Calculated properties

| formula | symmetry | system | theory | remark | result |
|---|---|---|---|---|---|
| L12 Pd₃Cu | - | - | DFT (r2SCAN) | - | lattice constant a 3.837 Å |
| (010)-oriented In₂Al surface | Fddd, orthorhombic | 9.7 Å thick film | DFT (PBEsol) | - | calculated band gap 0.00 eV |
| (100)-oriented Nb₆WPd surface | I4/mmm, tetragonal | 4.6 Å thick film | HSE12 | doubtful: it includes the strain energy of another functional's geometry | surface energy 2.50 J/m2 |
| VRuFePt | Pmmm, orthorhombic | gold on the platinum site (Au_Pt), on 1 of 8 sublattice sites | BEEF-vdW | doubtful | density of states within about 0.4 eV of the Fermi level 0.913 states/eV per atom; spin polarisation near the Fermi level -26.32 %; net spin moment of the cell 16.41 μB; largest spin moment on one atom 2.551 μB |
| (010)-oriented V₃C surface | Pnma, orthorhombic | 13.1 Å thick film | DFT (r2SCAN) | - | calculated band gap 0.00 eV |
| ZrTi3Ge2 | Fmm2 | - | rev-vdW-DF2 | - | density of states within about 0.4 eV of the Fermi level 0.990 states/eV per atom |
| (010)-oriented Ag₂MnCr₂S₆ surface | C2/m, monoclinic | 5.1 Å thick film | HISS | - | magnetic moment 0.82 μB/atom |
| MgLa₁₄Bi | P4/mmm, tetragonal | neutral lanthanum interstitial (Laᵢ), vs. pure elements, 32 atoms/cell | DFT (PBEsol) | - | formation energy 1.19 eV |
| (100)-oriented CeRh₂Ge₂ surface | I4/mmm, tetragonal | 4.1 Å thick film | LDA+SOC | doubtful | largest spin moment on one atom 0.224 μB |
| L12 Pd3Sn | Pm-3m | Ir substituting for Pd, 1 in 24 | DFT-LDA | - | calculated gap between filled and empty levels 0.000 eV |
| Ba₂SiTe₄ | Ama2, orthorhombic | - | DFT (PBEsol) | - | volume 37.2 Å³/atom |
| (001)-oriented BaCrO₄ surface | Cmcm, orthorhombic | 11.9 Å thick film | DFT (PBEsol) | - | electron affinity 4.46 eV |
| Rb₂KRhF₆ | Fm-3m, cubic | - | HISS | - | calculated band gap 6.07 eV |
| bcc Au | - | rhodium substitutional (Rh_Au), on 1 of 32 sublattice sites | DFT (PBEsol) | - | density of states within about 0.4 eV of the Fermi level 0.359 states/eV per atom |
| (010)-oriented HfTi₂N₂ surface | Immm, orthorhombic | 6.1 Å thick film | hybrid DFT (HSE06) | doubtful: it includes the strain energy of another functional's geometry | surface energy 1.95 J/m2 |
| Mg₂VO₄ | Fd-3m, cubic | lithium on the vanadium site (Li_V), 25% Li substitution | DFT (PBEsol) | - | density of states within about 0.4 eV of the Fermi level 0.108 states/eV per atom; net spin moment of the cell 0.000 μB; largest spin moment on one atom 0.000 μB |
| Ta₆CN₅ | Amm2, orthorhombic | - | vdW-DF-C09 | doubtful: it includes the strain energy of another functional's geometry | formation energy -1.45 eV/atom |
| Mn2FeB2 | P4/mbm | S substituting for B, 25% S | DFT-LDA | - | density of states within about 0.4 eV of the Fermi level 0.657 states/eV per atom; spin polarisation near the Fermi level 9.12 %; net spin moment of the cell 14.01 μB; largest spin moment on one atom 2.832 μB |
| Nb₇AlB₆ | P-1, triclinic | long dopant–dopant distance | hybrid DFT (HSE06) | - | density of states within about 0.4 eV of the Fermi level 0.209 states/eV per atom |
| TeBr4 | C2/c | neutral Br vacancy (1-fold site), 30-atom cell | r2SCAN+rVV10 | - | net spin moment of the cell 1 μB; largest spin moment on one atom 0.359 μB |
| ordered ZnS₀.₁₂₅Se₀.₈₇₅ | P3m1, trigonal | neutral selenium monovacancy (V_Se) (site 7 of 7), vs. pure elements, 48 atoms/cell | SOGGA11 | doubtful: it includes the strain energy of another functional's geometry | formation energy 2.60 eV |
| In6GaAs7 | R3m | - | DFT (r2SCAN) | - | formation energy -0.38 eV/atom |
| CsCl-type RhAl | - | lead on the rhodium site (Pb_Rh), on 1 of 16 sublattice sites | DFT (r2SCAN) | - | density of states within about 0.4 eV of the Fermi level 0.388 states/eV per atom |
| RhPtPd4 | C2/m | (001) surface, 8.4 Å film | r2SCAN+SOC | doubtful: it includes the strain energy of another functional's geometry | surface energy 1.78 J/m2 |
| SrNi₂F₆ | P-31m, trigonal | iron on the nickel site (Fe_Ni), on 1 of 6 sublattice sites | DFT (r2SCAN) | - | net spin moment of the cell 14 μB; largest spin moment on one atom 3.604 μB |
| La₄RhPtTe₂ | P2/m, monoclinic | neutral lanthanum monovacancy (V_La) (next to 2 Pt, 1 Rh and 3 Te), 32-site supercell | hybrid DFT (HSE06) | - | density of states within about 0.4 eV of the Fermi level 0.512 states/eV per atom |
| MgHf₂Ni₂ | P4/mbm, tetragonal | - | DFT (PBEsol) | without LO-TO splitting | highest zone-center phonon 271 cm-1 |
| MgCd2S2Se | Imm2 | (100) surface, 4.1 Å film | HISS | - | ionization potential 7.00 eV |
| Cs2KI3 | - | (11-20) film, about 10 Å thick ({110} on the underlying cubic axes), with Na for the outermost Cs | DFT (r2SCAN) | - | electron affinity 2.08 eV |
| AuAl8 | I4/mmm | (110) surface, 12.0 Å film | LDA (VWN) | doubtful | density of states within about 0.2 eV of the Fermi level 0.381 states/eV per atom |
| LiBa₂AlS₄ | P2₁/m, monoclinic | phosphorus on the sulfur site (P_S) (site 1 of 3), on 1 of 16 sublattice sites | hybrid DFT (HSE06) | doubtful | calculated widest gap near the Fermi level 1.468 eV |
| (110)-oriented ordered Hf₀.₅Ti₀.₅Ge₂ surface | C2/m, monoclinic | 11.8 Å thick film | optB88-vdW | doubtful: it includes the strain energy of another functional's geometry | surface energy 1.18 J/m2 |